Computed values

* TiWCP (R3m), +1.2% biaxial strain in the (10-10) plane: GGA-PBEsol density of states within about 0.2 eV of the Fermi level 0.537 states/eV per atom, mean Fermi velocity 3.826 10⁵ m/s, energy relative to the unstrained cell 4.772 meV/atom, mean in-plane stress, positive in tension 4.967 GPa
* Pd2NiSn (Pmmn): GGA-PBE density of states within about 0.2 eV of the Fermi level 0.497 states/eV per atom
* HfPtSe4 (P2/m): PBE+D3(BJ) volume 22 Å³/atom
* ordered Mg0.25Zn0.75Cl2 (Immm): r2SCAN meta-GGA electron effective mass 0.39 m_e